First-principles data

- Si self-diffusion along the Σ9 (114)[1-10] symmetric tilt grain boundary in diamond-cubic Si, charge 0: GGA-PBEsol (remark: not checked against measurements) VFE of Si 2.39 eV, silicon self-interstitial formation energy 1.85 eV